| Formula | Symmetry | Method | Remark | Magnetic moment [Bohr magnetons per atom] |
|---|---|---|---|---|
| Na₃Li₃Cu₄CoF₂₁ | #1 | r2SCAN+U | - | 0.00 |
| Li₃WO₄(OH) | #186 | r2SCAN meta-GGA | - | 0.00 |
| La2MnGa10 | I4/mmm | DFT (PBEsol) | - | 0.18 |
| LaBiSnS₅ | #10 | r2SCAN+rVV10 | - | 0.00 |
| Cu₃PSe₂S₂ | #31 | r2SCAN meta-GGA | - | 0.00 |
| anti-CdCl2-type Cs₂O | - | r2SCAN meta-GGA | - | 0.00 |
| HfMo₃O₆ | #148 | r2SCAN meta-GGA | - | 0.00 |
| MnAu₂Sn₃ | #194 | r2SCAN meta-GGA | the magnetic order is undecided | 0.63 |
| TaSe | #166 | r2SCAN+rVV10 | - | 0.00 |
| Pd₃AgH₄ | #225 | r2SCAN meta-GGA | - | 0.00 |
| Ba2Ru2ZnSb4 | P-421m | r2SCAN meta-GGA | - | 0.00 |
| Co₂Te₃ | #12 | r2SCAN+rVV10 | - | 0.00 |
| Nb₄V₃Mn₁₁ | #164 | r2SCAN meta-GGA | - | 1.02 |
| BiMg₂Se₃F | #12 | r2SCAN+rVV10 | - | 0.00 |
| Cr₅Sn | #164 | DFT (PBEsol) | - | 0.33 |
| ErHfZnSi2 | Cmcm | r2SCAN meta-GGA | 4f moments left out | 0.00 |
| Rb₄Ti₂NH₂OF₁₅ | #1 | r2SCAN meta-GGA | - | 0.00 |
| Cu₃WSe₅ | #8 | r2SCAN+rVV10 | - | 0.00 |
| Ba₃Ir₅O₁₅ | #127 | r2SCAN meta-GGA | - | 0.00 |
| Ni3B2 | P4/mbm | r2SCAN meta-GGA | - | 0.00 |
| quartz-type BPO4 | P3121 | r2SCAN0 | - | 0.00 |
| Ba3IrO5 | I4/mmm | r2SCAN meta-GGA | - | 0.00 |
| Ca5Bi6NiO12Cl6 | Pm | r2SCAN meta-GGA | - | 0.00 |
| Rh₂Al₂Bi | #51 | r2SCAN+rVV10 | - | 0.00 |